{"compound": "alpha-cobalt", "space_group": "P63/mmc", "system": "(0001) biaxial strain, ε∥ = +3.6%, ε⊥ = 0", "method": "SevenNet-0 (machine-learned potential)", "energy relative to the unstrained cell [meV/atom]": 24.53, "mean in-plane stress, positive in tension [GPa]": 10.67}
{"compound": "tin nitride", "space_group": "P31c", "system": "under uniaxial strain of +2.4% in the [1-100] direction, other dimensions fixed", "method": "SevenNet-l3i5 (machine-learned potential)", "energy relative to the unstrained cell [meV/atom]": 5.204, "uniaxial stress, positive in tension [GPa]": 3.949}